DFT results

Crystal, Functional, Remark, Result
"Li- and Cd-doped CuI (N_Li = 10^15.1 cm⁻³, N_Cd = 10^15 cm⁻³, T_growth = 285 °C, anion share = 1)", HSE (33% exact exchange) defect energies in mass action, -, log10 of the holes per cm³ 20.71; log10 of the compensating charge per cm³ 12.1; log10 of the solubility per cm³ 20.59; supersaturation -0.357 eV
"WS2:Nb (N_Nb = 10^19.2 cm⁻³, T_growth = 700 °C, anion share = 0.7)", VASP (PBEsol with hybrid band edges), -, log10 of the holes per cm³ 17.96; supersaturation -0.437 eV
"SnS, doped with 10^18.15 cm⁻³ Na, grown at 325 °C with anion share 1 and 10^−2.5 bar of hydrogen, annealed at 275 °C", VASP (PBEsol with hybrid band edges), "hydrogen from H2 or its compound with the anion, whichever gives it the lower chemical potential", log10 of the holes per cm³ 18.54
"GaSe:Be (N_Be = 10^18 cm⁻³, T_growth = 850 °C, anion share = 0.8)", our DFT code (r2SCAN), -, log10 of the holes per cm³ 17.07; log10 of the compensating charge per cm³ 14.57; supersaturation -0.0578 eV
"MoS2–20% WS2 solid solution with 10^17.5 cm⁻³ Ta doping, grown at 1025 °C (anion share 0.7)", VASP (PBEsol with hybrid band edges), -, log10 of the holes per cm³ 16.60; log10 of the solubility per cm³ 20.57; supersaturation -1.47 eV
"GaAs:Be (N_Be = 10^18.2 cm⁻³, T_growth = 600 °C, anion share = 0.5)", VASP (PBEsol with hybrid band edges), -, log10 of the holes per cm³ 18.20; acceptor level 0.0202 eV; log10 of the compensating charge per cm³ 13.13; supersaturation -0.476 eV
"P- and S-doped ZnTe (N_P = 10^17.26 cm⁻³, N_S = 10^17.5 cm⁻³, T_growth = 1000 °C, anion share = 0.2)", VASP (PBEsol), -, log10 of the holes per cm³ 18.46; log10 of the compensating charge per cm³ 14.44; log10 of the solubility per cm³ 20.35; supersaturation -0.825 eV
Ge_(1−x)Si_x (x = 10%) doped with 10^16.9 cm⁻³ Ga and grown at 650 °C, our DFT code (r2SCAN), -, log10 of the holes per cm³ 17.76; acceptor level 0.0116 eV; log10 of the solubility per cm³ 20.75; supersaturation -1.26 eV